| Crystal | Theory | Remark | Result |
|---|---|---|---|
| P-31c Ti6O(0001) on F-43m GaSb(111)B, fit 2 | r2SCAN+rVV10 | - | minimum atom–atom distance between film and substrate 2.71 Å; interface dipole potential step ΔV -0.356 eV |
| Bi₂Te₃/phosphorene heterobilayer | HSE06 with r2SCAN's spin-orbit shift | - | computed energy gap of phosphorene 1.55 eV |
| tetragonal RbAlF₄(001)/monoclinic La₂SiO₅(100) stack | r2SCAN+rVV10 | - | W_sep 0.448 J/m^2; minimum atom–atom distance between film and substrate 2.86 Å; interface dipole potential step ΔV -0.894 eV |
| GaN covered by a-Al₀.₇Nb₀.₃O₁.₈ | dielectric-dependent PBE0 | a learned potential made the glass | computed gate dielectric bandgap 5.99 eV |
| cubic CdS(110)/cubic InAs(110) stack | r2SCAN+rVV10 | - | W_sep 1.20 J/m^2; minimum atom–atom distance between film and substrate 2.56 Å; interface dipole potential step ΔV 0.251 eV |
| Cmcm LaRh(010) on Fm-3m LiF(100) | r2SCAN+rVV10 | this method failed a lab check: work of separation | W_sep 0.390 J/m^2 |
| P2/c ScTaO4(110) on F-43m SiC(110) | r2SCAN+rVV10 with HSE06 band edges | - | VBM of ScTaO₄ relative to SiC -2.55 eV; CBM of ScTaO₄ relative to SiC 1.02 eV |
| InAs₀.₈₇₅Sb₀.₁₂₅/InP heterostructure (substrate: InAs(001)) | HSE06+SOC | - | CBM of InP relative to InAs₀.₈₇₅Sb₀.₁₂₅ 0.452 eV; VBM of InAs₀.₈₇₅Sb₀.₁₂₅ relative to InP 0.420 eV; computed energy gap of InAs₀.₈₇₅Sb₀.₁₂₅ 0.136 eV; computed energy gap of InP 1.01 eV |
| hexagonal Ni₃N(0001)/cubic CdO(100) stack | r2SCAN+rVV10 | this method failed a lab check: work of separation | W_sep 1.90 J/m^2 |
| TiSi₂(001) (Fddd)/tetragonal SnO₂(100) stack, lattice match 3 | r2SCAN+rVV10 | - | minimum atom–atom distance between film and substrate 1.70 Å; interface dipole potential step ΔV -2.20 eV |
| I41/amd MoB(001) on Pnma BiF3(010) | r2SCAN+rVV10 | - | minimum atom–atom distance between film and substrate 2.12 Å; interface dipole potential step ΔV -0.551 eV |
| cubic CeO₂(111) on top of cubic CaF₂(111) | r2SCAN+rVV10 with HSE06 band edges | - | VBM of CeO₂ relative to CaF₂ 2.48 eV; CBM of CeO₂ relative to CaF₂ -3.53 eV |
| cubic ZnAl₂O₄(100)/cubic ZnGa₂O₄(100) stack, lattice match 2 | r2SCAN+rVV10 | - | minimum atom–atom distance between film and substrate 1.89 Å |
| amorphous Al0.5La0.5O1.09N0.27 on 4H-SiC | r2SCAN with hybrid band edges | a learned potential made the glass; this method failed a lab check: barrier for electrons | ΔEc (barrier for electrons) 0.829 eV |
| hexagonal AlN(101̄0) on top of TiO₂(110) (P4₂/mnm) | r2SCAN+rVV10 with HSE06 band edges | - | VBM of AlN relative to TiO₂ 1.06 eV; CBM of AlN relative to TiO₂ 3.33 eV |
| Rh on InGaAs2(001) | r2SCAN with HSE06 band edges | this method failed a lab check: a barrier's change between two contacts on one III–V crystal; this method failed a lab check: a barrier's change between two nitrides or other such compounds on Si or Ge | φBn 0.0788 eV; φBp 0.440 eV |